First-principles data

According to CCSD(T)//PBE0-D3(BJ), the gas-phase reaction InCl2(OtBu) → InCl2(OH) + Me2C=CH2 (remark: not checked against measurements) has an enthalpy of activation at 298 K (one step) of 236.7 kJ/mol.
At the rev-vdW-DF2//PBE0-D3(BJ) level, the gas-phase reaction SiH3I → SiHI + H2 (remark: the same calculation in ωB97M-V missed its lab check on main-group barriers) shows an activation enthalpy at 298 K (one step) of 216.4 kJ/mol.
At the PBE0-D3(BJ) level, the gas-phase reaction RuCp(dmpd) + H2 → RuCpH + Hdmpd (dmpd: 2,4-dimethylpentadienyl) (remark: not checked against measurements; the saddle lies below the separated products; oxidative addition wasn't searched) shows an apparent enthalpy barrier of the single step at 298 K, relative to infinitely separated reactants of 170.3 kJ/mol and a ΔS^‡ of the elementary step at 298 K and 1 bar, vs. separated reactants of -113 J/(mol K).
At the ωB97M-V//PBE0-D3(BJ) level, the gas-phase reaction Zr(iPr)(OMe)3 → ZrH(OMe)3 + propene (remark: not checked against measurements) shows an enthalpy of activation at 298 K (one step) of 132.6 kJ/mol, a ΔG‡ (298 K, 1 bar), one step of 138 kJ/mol, a ΔG‡ (500 K, 1 bar), one step of 141 kJ/mol and a ΔG‡ (700 K, 1 bar), one step of 143 kJ/mol.
According to ωB97M(2)//PBE0-D3(BJ), the gas-phase reaction GaH2(NMe2) → GaH + HNMe2 (remark: not checked against measurements) has an enthalpy of activation at 298 K (one step) of 254.6 kJ/mol.
At the rev-vdW-DF2//ωB97M-V level, the gas-phase reaction Sc(acac)3 → Sc(acac)2(CH3) + CH3C(O)CHCO (acac: acetylacetonate) (remark: the same calculation in ωB97M-V missed its lab check on main-group barriers; the saddle lies below the separated products; a bond opens before this saddle, over an unknown barrier) shows an activation enthalpy at 298 K (one step) of 287.3 kJ/mol.
According to r2SCAN-D4//PBE0-D3(BJ), the gas-phase reaction Fe(hfac)3 + H2O → Fe(OH)(hfac)2 + Hhfac (hfac: hexafluoroacetylacetonato) (remark: not checked against measurements; the saddle lies below the separated products; a ground state's spin is unsure; the barrier from the reactants' complex may be much higher) has an apparent enthalpy barrier of the single step at 298 K, relative to infinitely separated reactants of 63.8 kJ/mol.
At the ωB97M-V//ωB97X-D3(BJ) level, the protolysis reaction MoCl5(g) + (CH3)2NNH2(g) → Mo(CH3N(CH3)NH)Cl4(g) + HCl(g) (remark: this method missed its lab check on activation energies) shows a ΔH‡ (298 K, doublet path, vs. separated reactants) of -50.6 kJ/mol.